[rev-vdW-DF2] Ru, under biaxial strain of +1.5% in the (0001) plane: density of states N(E) averaged over approximately E_F ± 0.2 eV = 0.812 states/eV per atom, mean Fermi velocity ⟨v_F⟩ = 6.673 10⁵ m/s, E_strain = 11.96 meV atom⁻¹, mean in-plane stress (negative in compression) = 9.024 GPa
[r²SCAN+rVV10] CuNiPt (space group F-43m): density of states N(E) averaged over approximately E_F ± 0.2 eV = 1.060 states/eV per atom, mean Fermi velocity ⟨v_F⟩ = 2.259 10⁵ m/s, near-E_F spin polarization = -77.84 %, largest local magnetic moment (spin contribution) = 0.803 μB